DFT results

RuPd3 (space group Pm-3m)
functional: HSE
remark: without LO-TO splitting
top optical phonon: 226 cm⁻¹

Sr$_{2}$PdPtGe$_{6}$ (space group Amm2)
functional: HSE
energy of formation: -0.62 eV per atom

CuIn$_{2}$AsSe$_{2}$ (space group I$\bar{4}$m2), +3% biaxial strain in the (001) plane, other dimensions held
functional: PBEsol+SOC
lowest optical phonon at the zone centre (negative if imaginary): 47.39 cm⁻¹

Pd3PtSi8 (space group Pm-3m)
functional: GGA-PBEsol
volume: 15.9 Å³ per atom

HgZnSe$_{2}$ (space group P$\bar{4}$m2), at 1.5 GPa
functional: N12-SX
calculated smallest direct gap: 0.924 eV

SrAg$_{2}$InGe (space group Imm2)
functional: GGA-PBEsol
energy of formation: -0.34 eV per atom

Co4PtAl5 (space group P4/mmm)
functional: MACE-MPA-0 (machine-learned potential)
volume: 12.2 Å³ per atom

MgCuP (space group P4/nmm)
functional: r²SCAN
energy of formation: -0.49 eV per atom

CaZn$_{2}$Ga$_{2}$N$_{4}$ (space group Cm)
functional: r²SCAN
static permittivity: 20.4

CoPdCu$_{2}$N (space group P4/mmm), -4.5% biaxial strain in the (001) plane
functional: r2SCAN+SOC
density of states within about 0.2 eV of the Fermi level: 0.700 states/eV per atom
largest spin moment on one atom: 1.691 μB
largest orbital moment on one atom, in size: 0.110 μB

NaAg$_{4}$Br$_{5}$ (space group I4/mmm), +1.6% biaxial strain in the (001) plane
functional: DD-RSH-CAM
calculated smallest direct gap: 4.548 eV

MnCo$_{2}$Sn (space group Fm$\bar{3}$m), +3% uniaxial strain along [110]
functional: SevenNet-l3i5 (machine-learned potential)
remark: without LO-TO splitting
top optical phonon: 213 cm⁻¹

Fr$_{2}$KInH$_{2}$F$_{4}$ (space group I4/mmm)
functional: PET-MAD-S 1.6 (machine-learned potential)
volume: 20.6 Å³ per atom

Bi2InTe2Se2Cl (space group Cm)
functional: GGA-PBEsol
remark: doubtful
mean electronic relative permittivity: 17.13
long-wavelength refractive index (mean over directions): 4.139

GeS2 (space group Pna21)
functional: GGA-PBEsol
mean electronic relative permittivity: 6.385
long-wavelength refractive index (mean over directions): 2.527
experiment: GeS2 (amorphous): refractive index = 2.2 (at 589 nm)

HZnOF (space group Pnma), +4.5% shear strain between [100] and [010]
functional: HSE
remark: without LO-TO splitting
top optical phonon: 3740 cm⁻¹